First-principles data

Formula & Space group & Case & Theory & Remark & Energy per atom referenced to form 1 in space group P63mc [meV atom⁻¹] \\
\hline
moissanite-6H (silicon carbide) & - & initially P63mc, polymorph 2 & SevenNet-l3i5+D3(BJ) (machine-learned potential) & - & -1.14 \\
rock-salt ZnS & Fm-3m & - & optB88-vdW & doubtful: it includes the strain energy of another functional's geometry & 224.7 \\